First-principles data

When As(S) (next to 2 Cd and 2 Zn) in ordered Cd0.25Zn0.75S0.5Se0.5 in Amm2 (dopant: As, 25%) is calculated with mBJ, the maximum local spin moment is 0.344 μ_B.
When CuPbF6 in P-1 is calculated with GGA-PBEsol, the maximum local spin moment is 0.777 μ_B.
We ran TASK on the Li4IrO4(101) surface in I4/m (film 9.8 angstroms in thickness) (remark: not the ground state) and found that its maximum local spin moment is 1.901 μ_B.
We ran HISS on the Y2MnAsO8(100) surface in I-4m2 (film 10.6 angstroms in thickness) and found that its maximum local spin moment is 1.663 μ_B.
When the Eu2PI(11-20) surface in R-3m (film 6.4 angstroms in thickness) is calculated with HSE, the maximum local spin moment is 6.933 μ_B.
We ran rMS-RPBEl on H(i)^{0} in RaSr2F6 in I4/mmm (supercell of 36 atoms) (remark: doubtful: differences from other cells or methods may come from unequal k-meshes, smearings or other settings) and found that its maximum local spin moment is 0.380 μ_B.
We ran PBEsol+U on Rb2LiFeF6 in Fm-3m and found that its maximum local spin moment is 4.263 μ_B.
When a neutral Co-on-Sn antisite (next to 2 Ag, 1 Au, 3 Co and 3 Sn) in Co2AuAgSn4 in P2/m (32-atom cell) is calculated with r²SCAN (remark: doubtful), the maximum local spin moment is 2.139 μ_B.
We ran HSE on Ru(Ta) (6-fold site) in LiSrHTa2O7 in Ama2 (dopant: Ru, 12.5%) (remark: doubtful: differences from other cells or methods may come from unequal k-meshes, smearings or other settings) and found that its maximum local spin moment is 1.746 μ_B.
We ran PBEsol+U+SOC on Li6FeCl8 in Fm-3m and found that its maximum local spin moment is 3.720 μ_B.
When the CsScMnBr6(11-20) surface in P312 (film 6.8 angstroms in thickness) is calculated with HISS, the maximum local spin moment is 4.564 μ_B.
When the O3-sodium cobalt oxide(11-20) surface (film 4.3 angstroms in thickness) is calculated with r²SCAN (remark: doubtful: the run may have ended in a false, metastable or unconverged electronic or spin state), the maximum local spin moment is 3.045 μ_B.
When BaMoF6 in R-3m is calculated with GGA-PBEsol, the maximum local spin moment is 1.226 μ_B.
When Ba2V3O9 in P21 is calculated with GGA-PBEsol, the maximum local spin moment is 0.713 μ_B.
When the SrMnF6(11-20) surface in R-3m (film 7.1 angstroms in thickness) is calculated with PBEsol+U, the maximum local spin moment is 2.836 μ_B.
We ran r²SCAN on the NaLi2CrO4(100) surface in I-42m (film 5.0 angstroms in thickness) and found that its maximum local spin moment is 0.819 μ_B.